Al31BSb16P16 (C2), (11-1) face by DFT-r2SCAN -> specific surface energy 0.8 J/m^2
CuAu2AsO4 (P1), (011) face by DFT-r2SCAN -> specific surface energy 0.4 J/m^2